DFT results

Ge3Se7 in C2; r²SCAN+rVV10; net spin moment: 0.0 μ_B/atom
VMo2O6 in P42/mnm; r²SCAN+U; net spin moment: 0.6 μ_B/atom
Cs2MgGe4 in Imm2; HSE06; net spin moment: 0.0 μ_B/atom
Ga5BiP4 in Pmn21; r²SCAN+rVV10; net spin moment: 0.0 μ_B/atom
BaMgSn2Se6 in I4/mcm; r²SCAN; net spin moment: 0.0 μ_B/atom
CaHf(BO3)2 in R-3; r²SCAN; net spin moment: 0.0 μ_B/atom
CuZr2O5 in Cc; r²SCAN; net spin moment: 0.0 μ_B/atom
PdGa2Se4 in P21/c; r²SCAN+rVV10; net spin moment: 0.0 μ_B/atom